Calculated properties

Co3 Fe1 Sc2 [R-3m], Hf_{Sc} center, 1 in 8 | MACE-MPA-0 (machine-learned potential) | ΔE_sub: -0.10 eV
Ga4 Pd8 Y1 [C2/m], In_{Ga} center, 1 in 8 | DFT-r2SCAN | ΔE_sub: 0.67 eV
β1-Cu3Al [Fm-3m], Sc_{Al} center, 1 in 8 | DFT-r2SCAN | ΔE_sub: 0.52 eV
B2 Ni1 Ru2 [P4/mbm], Co_{Ru} center, 1 in 16 | DFT-PBEsol | ΔE_sub: 0.12 eV
La2Sn2O7 [Fd-3m], Ge substituting for O (next to 2 Sn), 1 in 28 | SCAN+rVV10 (remark: doubtful: it includes the strain energy of another functional's geometry) | ΔE_sub: 9.36 eV
Se6 Sn2 Zr1 [P-3m1], P_{Se} center (site 3 of 3), 1 in 24 | PET-OMat-S+D3(BJ) (machine-learned potential) | ΔE_sub: 1.60 eV
LaSAt [R-3m], As substituting for S, 1 in 8 | r2SCAN+D3(BJ) | ΔE_sub: 3.41 eV
Mo3 S5 Se3 Ti1 [Cm], In_{Mo} center (site 3 of 3), 1 in 6 | PET-OMat-S (machine-learned potential) (remark: doubtful: it includes the strain energy of another functional's geometry) | ΔE_sub: 3.06 eV
Ba2 Bi2 Zn1 [C2/c], Sn_{Bi} center, 1 in 12 | vdW-DF3-opt2 (remark: doubtful: it includes the strain energy of another functional's geometry) | ΔE_sub: 0.73 eV
O2 Si1 [P212121], Te_{Si} center (site 1 of 2), 1 in 8 | DFT (LDA) (remark: doubtful: it includes the strain energy of another functional's geometry) | ΔE_sub: 6.41 eV
Ca3 La1 O12 Ti4 [Pm], Hf_{Ti} center (site 2 of 2), 1 in 8 | DFT-HSE06 (remark: doubtful: it includes the strain energy of another functional's geometry) | ΔE_sub: -0.46 eV
Cd3ZnSeTe3 [Pmm2], Al substituting for Cd (next to 1 Se and 3 Te), 1 in 12 | DFT-r2SCAN (remark: doubtful) | ΔE_sub: 0.91 eV
Ag1 Pt3 Sb4 Sr2 [C222], K_{Sr} center, 1 in 6 | DFT-r2SCAN | ΔE_sub: 1.64 eV
Pd1 Ru1 Si2 Y1 [I-4m2], Zn_{Si} center, 1 in 10 | DFT-HSE06 | ΔE_sub: 1.41 eV
Ga1 O8 Pt3 [R-3m], Ge_{Ga} center, 1 in 4 | PET-OMat-S (machine-learned potential) (remark: doubtful: it includes the strain energy of another functional's geometry) | ΔE_sub: -0.95 eV
marcasite-type RuN2, Li_{Ru} center, 1 in 8 | DFT-HSE06 (remark: doubtful: it includes the strain energy of another functional's geometry) | ΔE_sub: -0.47 eV
rhombohedral BiAlO3 [R3c], Cu_{Bi} center, 1 in 8 | DFT-HSE06 | ΔE_sub: 3.64 eV
Co5Al6 [C2/m], Pt substituting for Co (14-fold site), 1 in 15 | DFT-r2SCAN | ΔE_sub: -0.90 eV
CaCuSn [Pnma], As substituting for Sn, 1 in 8 | r2SCAN+SOC (remark: doubtful: it includes the strain energy of another functional's geometry) | ΔE_sub: -0.87 eV
Au2 Nb1 [P6/mmm], Y_{Nb} center, 1 in 9 | vdW-DF-cx (remark: doubtful: it includes the strain energy of another functional's geometry) | ΔE_sub: -1.78 eV
PdAl [P213], Ag substituting for Pd, 1 in 16 | DFT (LDA) (remark: doubtful: it includes the strain energy of another functional's geometry) | ΔE_sub: 1.32 eV
Nb1 Se2 [P-6m2], La_{Nb} center (site 1 of 3), 1 in 12 | OFR2 (remark: doubtful: it includes the strain energy of another functional's geometry) | ΔE_sub: 0.19 eV
La1 Pt2 Zn3 [P6/mmm], Ni_{Zn} center, 1 in 18 | DFT-r2SCAN (remark: doubtful) | ΔE_sub: 0.34 eV
ordered Mg0.75Zn0.25O [Cm], Li_{Mg} center (site 1 of 3), 1 in 12 | DFT-HSE06 (remark: doubtful: it includes the strain energy of another functional's geometry) | ΔE_sub: 4.49 eV
wolframite InTaO4 [P2/c], Re substituting for Ta, 1 in 4 | PET-OMat-S+D3(BJ) (machine-learned potential) | ΔE_sub: 5.91 eV
Cl6 Cs2 Li1 Rh1 [P-3m1], Br_{Cl} center, 1 in 18 | DFT-HSE06 | ΔE_sub: 0.34 eV
In2 La1 Rh1 [Cmcm], Ru_{Rh} center, 1 in 8 | DFT-r2SCAN | ΔE_sub: 0.89 eV
In1 Pd5 Se1 [P4/mmm], Br_{Se} center, 1 in 4 | DFT (LDA) (remark: doubtful: it includes the strain energy of another functional's geometry) | ΔE_sub: 1.00 eV
L12 Ni3Al, Pt_{Ni} center, 1 in 24 | DFT-r2SCAN | ΔE_sub: -0.53 eV
D019 Fe3Ga, Co_{Fe} center, 1 in 18 | MACE-MPA-0 (machine-learned potential) | ΔE_sub: -0.12 eV
Al6 Ge5 [R-3c], Ru_{Al} center, 1 in 24 | r2SCAN+D3(BJ)+SOC (remark: doubtful: it includes the strain energy of another functional's geometry) | ΔE_sub: 1.16 eV
Co1 Ga1 Ge1 [Pnma], Ir_{Co} center, 1 in 8 | DFT-r2SCAN | ΔE_sub: -0.24 eV